{"compound": "I4/mmm Li2CN2(101) on F-43m GaAs(110)", "method": "r2SCAN+rVV10 with HSE06 band edges", "VBO (film relative to the substrate) [eV]": -1.18, "CBO (film relative to the substrate) [eV]": 2.44}
{"compound": "cubic AlP(110)/tetragonal CuInS2(110) junction, fit 2", "method": "r2SCAN+rVV10 with dielectric-dependent hybrid r2SCAN band edges", "remark": "this method missed its lab check", "VBO (film relative to the substrate) [eV]": -0.70, "CBO (film relative to the substrate) [eV]": 0.69}
{"compound": "tetragonal Ca4P2O(001)/rhombohedral Ga3PO7(11-20) junction", "method": "r2SCAN+rVV10 with HSE06 band edges", "VBO (film relative to the substrate) [eV]": 4.10, "CBO (film relative to the substrate) [eV]": 0.67}
{"compound": "cubic GaAs(110)/tetragonal ZnSnP2(110) junction", "method": "r2SCAN+rVV10", "remark": "not checked against measurements", "VBO (film relative to the substrate) [eV]": 0.26, "CBO (film relative to the substrate) [eV]": -0.10, "lab value": "the interface of GaAs with ZnSnP2: valence band offset 0.13 eV (GaAs's edge is the higher, staggered gaps), conduction band offset 0.03 eV (in size, staggered gaps)"}
{"compound": "P63mc BeO(10-10) on R-3m LaCuO2(01-12)", "method": "r2SCAN+rVV10 with HSE06 band edges", "VBO (film relative to the substrate) [eV]": -2.52, "CBO (film relative to the substrate) [eV]": 3.26}
{"compound": "cubic CaF2(110)/monoclinic LaTaO4(100) junction", "method": "r2SCAN+rVV10 with HSE06 band edges", "VBO (film relative to the substrate) [eV]": -2.48, "CBO (film relative to the substrate) [eV]": 2.02}
{"compound": "Cmce P(010) on Fm-3m HoN(100)", "method": "r2SCAN+rVV10 with HSE06 band edges", "remark": "4f levels left out", "VBO (film relative to the substrate) [eV]": -0.15, "CBO (film relative to the substrate) [eV]": -0.59}
{"compound": "cubic ZrO2(111)/tetragonal BaS3(100) junction", "method": "r2SCAN+rVV10 with HSE06 band edges", "VBO (film relative to the substrate) [eV]": -2.21, "CBO (film relative to the substrate) [eV]": 0.33}
{"compound": "cubic ZnTe(110)/tetragonal AlInAs2(100) [zincblende (110)] junction, fit 3", "method": "DFT-HSE06", "remark": "this method missed its lab check", "VBO (film relative to the substrate) [eV]": -0.06, "CBO (film relative to the substrate) [eV]": 0.57}
{"compound": "InSe(0001) [P6_3/mmc]/cubic YN(100) junction", "method": "r2SCAN+rVV10 with HSE06 band edges", "VBO (film relative to the substrate) [eV]": -1.02, "CBO (film relative to the substrate) [eV]": -0.96}
{"compound": "tetragonal CuInTe2(103)/tetragonal AgGaTe2(103) junction, fit 2", "method": "r2SCAN+rVV10 with dielectric-dependent hybrid r2SCAN band edges", "remark": "not checked against measurements", "VBO (film relative to the substrate) [eV]": 0.30, "CBO (film relative to the substrate) [eV]": -0.07}
{"compound": "Pmn21 AgCu2PS4(010) on Pm-3m SrTiO3(100)", "method": "r2SCAN+rVV10 with HSE06 band edges", "VBO (film relative to the substrate) [eV]": 0.14, "CBO (film relative to the substrate) [eV]": -0.70}